Simulation summary

RbSb(010) surface (P21/c), 10.7 Å slab / DFT-PBEsol / EA: 2.9 eV